Simulation summary

With r2SCAN+rVV10, we obtain for a gain peak (mostly the antisymmetric N-H stretch of NH2 bonded to Si; the lower in wavenumber of 2 such) in the infrared difference spectrum (after less before, reacting groups only, field normal to the surface, 20 cm-1 line width) of the step N-H* + HfCl4 → N-HfCl3* + HCl on α-cristobalite SiO₂(101) surface with 4.9 NH₂/nm² (1.6 nm² cell) (remark: not checked against measurements; one of several forms of this termination; the product may have lower forms) an increase in I_IR per cell, reported as one line of the same peak amplitude of 3.2 km/mol. With r2SCAN+rVV10, we obtain for a gain peak (mostly the Si-H stretch of SiH bonded to four Si) in the infrared difference spectrum (after less before, reacting groups only, field normal to the surface, 20 cm-1 line width) of the step SiH4(g) → SiH3* + H* (at an adatom and the nearest rest atom (bare Si and bare Si)) on clean Si(111)-2×2 with adatoms (1.5 nm² cell) (remark: not checked against measurements; this method's intensities are noisy on Si and Ge, and weak ones by twofold or more; the product may have lower forms) an increase in I_IR per cell, reported as one line of the same peak amplitude of 52 km/mol. Calculations on a gain peak (mostly the antisymmetric C-H stretch of CH3 bonded to O; the lower in wavenumber of 2 such) in the infrared difference spectrum (after less before, reacting groups only, field normal to the surface, 20 cm-1 line width) of the step N-H* + Hf(MeCp)2Me(OMe) → N-Hf(MeCp)2(OMe)* + CH4 on β-Si₃N₄(0001) with NH₂ and NH coverages of 6.0 and 6.0 nm⁻² (1.5 nm² cell) with r2SCAN+rVV10 (remark: not checked against measurements; the product may have lower forms) yield an increase in I_IR per cell, reported as one line of the same peak amplitude of 24 km/mol. Calculations on a gain peak (mostly the rock of CH3 bonded to N; the highest in wavenumber of 3 such) in the infrared difference spectrum (after less before, reacting groups only, field normal to the surface, 20 cm-1 line width) of the step SiMe3(NMe2) → SiMe3* + NMe2* on clean monoclinic HfO₂(-111) surface (1.3 nm² cell) with r2SCAN+rVV10 (remark: not checked against measurements; the product may have lower forms) yield an increase in I_IR per cell, reported as one line of the same peak amplitude of 5.8 km/mol. With r2SCAN+rVV10, we obtain for a gain peak (mostly the O-H stretch of hydrogen-bonded OH bonded to two Al) in the infrared difference spectrum (after less before, reacting groups only, field normal to the surface, 20 cm-1 line width) of the step O-H* + SiCl4 → O-SiCl3* + HCl on hydroxyl-terminated α-Al₂O₃(0001) (15.3 μ-OH/nm²) (1.4 nm² cell) (remark: not checked against measurements; the product may have lower forms) an increase in I_IR per cell, reported as one line of the same peak amplitude of 130 km/mol.